With optB88-vdW//rev-vdW-DF2, we obtain for RuH2(PF3)4(ads) → RuH2(PF3)3(ads) + PF3(ads) on the Al-terminated (100) surface of RuAl at a CH3CH(CH2)CH3 precoverage of 1.9 nm⁻² (in-plane cell area 1.61 nm²) (remark: the same calculation in rev-vdW-DF2 missed its lab check on clean surfaces' barriers; any barrier to entering the layer is left out; further bonds break past the saddle) a transition-state energy relative to the gas-phase reactant of -0.70 eV.
With r²SCAN ΔSCF on r²SCAN+rVV10 geometries, we obtain for a C atom (in C13H17HfO; bonded to 3 H and C; one of 2 alike) of reacted Hf(MeCp)2Me(OMe) (split into C13H17ClHfO (with Cl from the slab, with no bond to the surface) and CH3 (on Si)) on Cl/Si(100)-(2×1) (1 ML, one Cl per dimer atom) (surface coverage 0.42 nm⁻²) (remark: its lab check passed, but had no case like this; other products may be lower) a C 1s core-level binding energy (CLBE, from the surface's pre-adsorption vacuum level, aligned to one measured peak) of 289.90 eV.
With rev-vdW-DF2, we obtain for the reaction Rh(EtCp)(CO)2(g) + 0.1786 CH3CH2OH(g) → Rh(s) + 5/7 cyclo[C(CHCH3)CHCHCHCH](g) + 2.179 CH2CO(g) (remark: this method missed its lab check, putting depositions too far uphill) an electronic energy change of the reaction, ΔE of 2.79 eV, a Δ_rG at 200 °C, p_i = 1 bar for every gas of 1.21 eV, a Δ_rG at 300 °C, p_i = 1 bar for every gas of 0.93 eV and a Δ_rG at 400 °C, p_i = 1 bar for every gas of 0.65 eV.
Calculations on the strontium-carbon pair (Sr_Hf–C_O) in ferroelectric orthorhombic HfO2 (ground-state structure at each charge state q) with HSE06 (remark: the supercell may bias an open shell's anisotropy; a charge isn't stable at this strain; not checked against measurements) yield a defect level E(+1/0) − E_v, hydrostatic strain with ΔV/V₀ = +1.5% of 3.404 eV, a defect level E(+1/0) − E_v, (001) biaxial strain of +2% of 3.492 eV and a defect level E(+1/0) − E_v, uniaxially stressed along [100] to +1% strain of 3.445 eV.
With r²SCAN+rVV10, we obtain for an orthorhombic (Pca2_1) Hf0.5Zr0.5O2(001) ferroelectric capacitor with Mo(110) electrodes at zero bias (8 cation planes thick, ordered alloy, bcc Mo strained to fit the film, abrupt single-domain model, polarization counted from cubic fluorite, with Sc in place of all the outermost cations and 1/2 O removed for each outermost cation at its top interface, polarized toward the top interface, planes counted from the interface that the polarization points away from) (remark: not checked against measurements; the film became distorted at an interface) a DOS(E_F) of cation plane 7 of 0.011 per eV per cation and a DOS(E_F) of cation plane 8 of 0.12 per eV per cation.
Calculations on Cr on Zr's site in ZrSiO4 [I41/amd] with r²SCAN yield a Q_Bader(Cr), q = +2 of 2.25 e, a Q_Bader(Cr), q = +1 of 2.21 e, a Q_Bader(Cr), q = 0 of 2.15 e, a Q_Bader(Cr), q = -1 of 1.96 e and a Q_Bader(Cr), q = -2 of 1.57 e.
With G0W0@ωB97X-D3(BJ)//ωB97X-D3(BJ), we obtain for gaseous PH3 (name: phosphine) a binding energy of occupied level 1, counted from the highest, with levels of like energy grouped of 10.6 eV and a binding energy of occupied level 2, counted from the highest, with levels of like energy grouped of 13.9 eV.
With r²SCAN, we obtain for Sb on Mo's site in amorphous Mo2C (mean over sites) (remark: not checked against measurements; a learned potential made the glass; only 2 sites gave a value; sites were chosen for an easy hop of the host's atom) an energy barrier for hopping into an adjacent Mo vacancy of 0.64 eV.
With RPBE//rev-vdW-DF2, we obtain for NH2NH on ruthenium(0001) with a Me-amd precoverage of 3.1 per nm² (1.59 nm² cell, Me-amd: N,N'-dimethylacetamidinate) (remark: the same calculation in rev-vdW-DF2 missed its lab check on clean surfaces; the clean surface's cell may differ in width) an E_ads − E_ads(clean surface), positive if weaker of 1.29 eV.
With RPBE on rescaled PBEsol geometries, we obtain for cleavage through a sheet of Sb on Fe sites in the (100) plane of Fe [Im-3m] (3.22 Sb per nm² or 1 per 4 primitive cells of the plane, neutral cell, cut between atomic planes 1.39 Å apart) (remark: the same calculation in PBEsol missed its lab check) a change in relaxed cleavage energy per antimony atom (energy of segregation from the crystal to the cleaved surface, negative means embrittlement) of -2.35 eV and a relative change in relaxed work of separation with respect to the pure crystal of -26.2 %.
With PBEsol on r²SCAN+rVV10 geometries, we obtain for a shorted capacitor of polar (Pca21) ZrO2 (001) between W(110) electrodes (8 cation planes thick, bcc W strained to fit the film, abrupt single-domain model, polarization counted from cubic fluorite, with 1/2 O removed and 1/2 F added for each outermost cation at its top interface) (remark: not checked against measurements) a shift in the average of the top and bottom electron barriers on switching the polarization from down to up of -0.10 eV and a ΔE (P_up state minus P_down state) of -0.08 J m-2.
With G0W0@ωB97X-D3(BJ)//ωB97X-D3(BJ), we obtain for gaseous YO (name: yttrium monoxide) (remark: not checked against measurements) a binding energy of occupied level 1, counted from the highest, with levels of like energy grouped of 6.3 eV, a binding energy of occupied level 2, counted from the highest, with levels of like energy grouped of 9.6 eV, a binding energy of occupied level 3, counted from the highest, with levels of like energy grouped of 10.0 eV, a binding energy of occupied level 4, counted from the highest, with levels of like energy grouped of 24.0 eV and a binding energy of occupied level 5, counted from the highest, with levels of like energy grouped of 32.7 eV.
With PBEsol, we obtain for the band of the antisymmetric Si-C stretch of CH3 bonded to Si (mixed with the symmetric Si-N stretch of NH bonded to two Si; the higher in wavenumber of 2 such; one mode per cell) at the reacting site after the step N-H* + SiMe3(NMe2) → N-SiMe3* + HNMe2 on SiO2(101) (α-cristobalite, 4.9 NH2/nm²) (in-plane cell area of 1.6 nm²) (remark: such values missed their lab check in r2SCAN+rVV10; one of several forms of this termination; the product may have lower forms) a wave number (harmonic) of 711 cm^-1.
With RPBE//r²SCAN+rVV10, we obtain for the reaction Sc(C2H5)* + F* + Zn(C2H5)2(g) → Sc(C2H5)2* + ZnF(C2H5)(g) at a top Sc atom (originally bonded to 5 F) on five-coordinate site of ScF3(100) (surface area of 1.62 nm² per cell) (remark: not checked against measurements; includes a rearrangement of the surface) an energy change on ligand uptake of 2.01 eV.
With HSE06 on r²SCAN geometries, we obtain for an O atom (bonded to 2 In and 1 Ga; 3.38 Å from the defect) at an O vacancy (charge +2; the missing O was bonded to 1 In, 1 Ga and 1 Zn; nearest metals Zn at 2.3 Å, In at 2.4 Å, Ga at 2.6 Å, In at 3.0 Å and In at 3.2 Å) in amorphous In-Ga-Zn-O (In:Ga:Zn = 2:3:1) (remark: such values missed their lab check; a learned potential made the glass; includes a lasting rearrangement of the glass) an electric quadrupole coupling constant C_Q of the O-17 nucleus of 3.00 MHz.
Calculations on the vacancy-silicon pair (V_O–Si_Hf) in HfZrO4 [No. 7] (polar orthorhombic phase, Hf and Zr in alternate (001) planes, charge +1, spin 1/2, on the O site with 2 Hf and 2 Zr at a mean 2.19 Å, about C1 symmetry, nucleus: O with 2 Zr at 2.03 to 2.18 Å and 1 Hf at 2.09 Å, 3.5 Å from the atom with the most spin) with HSE06 (remark: this charge is never the stable one) yield a p-projected spin magnetization within the atom's PAW sphere of 0.011 electrons.
With r²SCAN on HSE06 geometries, we obtain for a vanadium-on-magnesium substitution in rock-salt MgO (charge +1, spin 1, about D4h symmetry, nucleus: Mg with 6 O at 2.08 to 2.13 Å, 3.0 Å from the atom with the most spin, mean of 8 alike) (remark: the isotropic part lacks core polarization) a ²⁵Mg isotropic hyperfine coupling constant of -0.48 MHz and an anisotropic ²⁵Mg hyperfine coupling constant b (A∥ = a + 2b) of -0.17 MHz.
With PBEsol, we obtain for Pca2₁ ZrO2 with 3.12% Y on cation sites and 1.56% H on anion sites (zero stress, single Zr31YO63H SQS, single domain, axis 1 ∥ long axis, axis 3 ∥ P (fluorite reference)) (remark: not checked against measurements) an elastic constant C44 of 80 GPa, an elastic constant C55 of 81 GPa and an elastic constant C66 of 116 GPa.
Calculations on gaseous BaCl (name: barium monochloride) with binary-encounter-Bethe (BEB) theory on G0W0 levels//ωB97X-D3(BJ) (remark: not checked against measurements; too low, as an outer core shell is left out) yield a total electron-impact ionization cross section at 50 eV of 10.2 Å², a total electron-impact ionization cross section at 70 eV of 9.47 Å², a total electron-impact ionization cross section at 100 eV of 8.30 Å², a total electron-impact ionization cross section at 200 eV of 5.75 Å², a total electron-impact ionization cross section at 500 eV of 3.05 Å² and a total electron-impact ionization cross section at 1000 eV of 1.78 Å².
Calculations on the reaction Pt(CH3)3(Cp)* → Pt(cyclo[CCHCHCHCH])(CH3)3* + H* on Si-terminated PtSi(011) (axes b < a < c) precovered with 17.7 Pt per nm² (in-plane cell area 1.58 nm²) with harmonic transition-state theory on optB88-vdW//rev-vdW-DF2 (remark: the same calculation in rev-vdW-DF2 missed its lab check on clean surfaces' barriers; an adsorbed state may be short-lived; the surface itself rearranges; may be too fast, as any rise to the separated fragments isn't counted) yield a log10 k_f(200 °C) in s⁻¹ of 4.4, a log10 k_f(300 °C) in s⁻¹ of 6.1 and a log10 k_f(400 °C) in s⁻¹ of 7.2.
With r²SCAN+rVV10, we obtain for a polar o-phase (Pca21) ZrO2 (001) film with 6 layers of metal ions and vacuum on both sides (polar axis c, each 1 by 2 cell of 53 Å² takes up 2 OH⁻ on the positive face and as many H⁺ on the negative, and has 1 O vacancy plus mid-film doping with 1 Mg for Zr) (remark: not checked against measurements; the doped film is only metastable; includes a rearrangement of a face) an E_sol(Mg), rock-salt MgO consumed, monoclinic ZrO2 released of 0.763 eV per Mg.
With r²SCAN, we obtain for diffusion of the Si vacancy along the coincidence interface of tetragonal MoSi2(110) with Ta-terminated WC-type TaN(0001) (4:9 heterointerface supercell, azimuthal angle 0.1°, misfit strain of 2.8% and 2.5% accommodated in TaN) (remark: this method missed its lab check; an idealized interface) a defect segregation energy with respect to bulk MoSi2 (negative = bound) of -1.43 eV.
With CCSD(T)//ωB97X-D3(BJ), we obtain for the gas-phase dissociative electron attachment e⁻ + MgCp(SiH3) → MgCp + SiH3⁻ (remark: not checked against measurements) a 0 K thermochemical threshold energy of 1.27 eV.
With rev-vdW-DF2, we obtain for substrate-free 1L 2H-MoSe2 containing an intralayer Pd interstitial (remark: the same atoms are lower as another defect; such values missed their lab check) a (2+/+) CTL above the VBM of -0.36 eV, a (2+/+) CTL below the CBM of 1.85 eV, a (+2/+1) charge transition level relative to the vacuum level of -5.89 eV, a (+/0) CTL above the VBM of 0.26 eV, a (+/0) CTL below the CBM of 1.23 eV and a (+1/0) charge transition level relative to the vacuum level of -5.27 eV.